1. CaAg2In (Fm-3m, no. 225): DFT (r2SCAN) density 7.17 g/cm³, energy above competing phases 30 meV/atom, cohesive energy 2.87 eV/atom, states at Fermi level 0.40 per eV per atom
2. Nb8V (I4/mmm, no. 139): DFT (r2SCAN) density 8.31 g/cm³, energy above competing phases 24 meV/atom, cohesive energy 6.22 eV/atom, states at Fermi level 1.23 per eV per atom
3. chalcopyrite BeGeP2: DFT (r2SCAN) density 3.41 g/cm³, energy above competing phases -41 meV/atom, cohesive energy 3.95 eV/atom
4. Ir3S8 (R-3, no. 148): DFT (r2SCAN) density 7.53 g/cm³, energy above competing phases -13 meV/atom, cohesive energy 4.53 eV/atom
5. TiVC2 (C2/m, no. 12): DFT (r2SCAN) density 5.38 g/cm³, energy above competing phases 35 meV/atom, cohesive energy 6.90 eV/atom, states at Fermi level 0.38 per eV per atom
6. chalcopyrite lithium indium ditelluride (I-42d, no. 122): DFT (r2SCAN) density 4.63 g/cm³, energy above competing phases -41 meV/atom, cohesive energy 2.91 eV/atom [measured: density = 4.87 g/cm³ (tetragonal)]
7. LaHf2F11 (Ibam): r2SCAN+rVV10 density 5.42 g/cm³, energy above competing phases 35 meV/atom, cohesive energy 6.16 eV/atom
8. NdCu2Si2 (I4/mmm, no. 139): DFT (r2SCAN) density 6.65 g/cm³, energy above competing phases -77 meV/atom, states at Fermi level 0.24 per eV per atom